At the r2SCAN level, NbRhPtPd (P4mm, No. 99) shows a cell volume per atom of 15.4 Å³ per atom.
At the PBEsol level, CePt₄In (F4̄3m, No. 216) (+1% (001) biaxial strain) shows a cell volume per atom of 18.2 Å³ per atom.